DFT results

compound; symmetry; case; theory; remark; highest long-lived on-site d-electron moment in the paramagnetic (PM) phase [Bohr magnetons]; highest instantaneous on-site magnetic moment of the d electrons [Bohr magnetons]; m*/m_band
rhombohedral Se3 V2; R-3c, no. 167; -; PBEsol+DMFT; not the ground state; 1.266; 2.163; 2.746
cubic BaMoO3; -; under uniaxial strain of +1% in the [001] direction, other dimensions fixed; PBEsol+DMFT; -; 0.609; 1.811; 1.622